DFT results

Crystal & System & Functional & Minimum C-Mo distance [angstrom] & Bader charge of the C solute [e] & Voronoi polyhedron volume of the C impurity [Å³] \\
\hline
C interstitial at the asymmetric Σ17 (1 $\bar{5}$ 5)/($\bar{7}$ $\bar{1}$ 1) grain boundary in bcc Mo (misorientation 61.9°) & rank 2 among 64 sites, lowest MLIP energy first, solute density 0.71 nm⁻² & r2SCAN & 2.21 & -1.48 & 10.6 \\